Calculated properties

Q: What does DFT-r2SCAN give for the (001) surface of YNi4P2 in P42/mnm (5.3 Å film)?
A: The calculated band-gap energy is 0.00 eV.

Q: What does DFT-HSE06 give for Sr$_2$MgS$_3$ (10-10) in #164 (slab thickness = 14.0 Å)?
A: The calculated band-gap energy is 2.50 eV.

Task: estimate the DFT-HSE06 result for K$_2$Ag$_2$GeSe$_4$ (010) in #70 (slab thickness = 10.2 Å).
Answer: calculated band-gap energy 2.44 eV
Experiment gives bulk K2Ag2GeSe4 (orthorhombic) a band gap of 2.0 eV.

Task: estimate the DFT-HSE06 result for a slab cut parallel to the (010) plane of Ge$_3$O$_4$ (≈12-Å-thick layer).
Answer: calculated band-gap energy 2.53 eV